WSe<sub>3</sub> (tungsten selenide) in Pm-3m, +2.4% equibiaxial strain in (001) / SOGGA11 / volume 31.4 Å³ per atom
ordered Ta<sub>0.75</sub>Nb<sub>0.25</sub>W in Pmm2 / WC (remark: doubtful: it includes the strain energy of another functional's geometry) / formation energy 0.08 eV per atom
NbV2C2 in R-3m / GGA-PBEsol / lowest optical phonon at the zone centre (negative if imaginary) 171.9 cm⁻¹ / resistivity from phonons at 300 K (in the basal plane) 17.06 μΩ cm / resistivity from phonons at 300 K (along c) 15.77 μΩ cm / electron-phonon coupling constant λ 0.354 / electrons' mean free path at 300 K 6.793 nm
Hf3TiRh2 in P4mm, -0.75% biaxial strain in the (001) plane / GGA-PBEsol / theoretical band gap 0.00 eV